| compound | space group | system | method | remark | result |
|---|---|---|---|---|---|
| In₂Au₂Sn(010) surface | P2₁/m | 7.1 Å film | DFT-PBEsol | - | work function 4.41 eV |
| Zr5AlSn2 | C2/c | neutral Zr-on-Sn antisite, 32-atom cell, from the pure elements | SG4 | doubtful: it includes the strain energy of another functional's geometry | formation energy 2.43 eV |